Q: What does HSE06 hybrid DFT give for the gold oxide AuO (#88)?
A: The calculated lowest direct band-gap energy E_dir is 1.479 eV.

Q: What does r2SCAN meta-GGA give for F1 La1 Te1 (#194)?
A: The formation energy per atom is -3.1 eV/atom.

Task: estimate the r²SCAN+D3(BJ) result for SbTe2 (C2/m).
Answer: first-shell ⟨d⟩ at the Te site 2.938 Å

Q: What does HSE06 hybrid DFT give for Cd3Mg2SeTe4 (I-4m2) (at 1 GPa)?
A: The calculated lowest direct band-gap energy E_dir is 1.984 eV.

Task: estimate the r2SCAN meta-GGA result for CdZn2HgSeTe3 (Cm) (+2% biaxial strain in the (001) plane).
Answer: lowest optical phonon frequency at Γ (imaginary shown as negative) 24.02 cm-1

Q: What does HSE06 hybrid DFT give for V2Sn intermetallic (#139)?
A: The lowest optical phonon frequency at Γ (imaginary shown as negative) is 181.2 cm-1.

Q: What does r2SCAN meta-GGA give for As1 La2 Nb1 O8 (#119)?
A: The volume is 16 Å3/atom.

Task: estimate the SevenNet-0 (machine-learned potential) result for HfNi4Ga (Cmmm).
Answer: lowest optical phonon frequency at Γ (imaginary shown as negative) -59.73 cm-1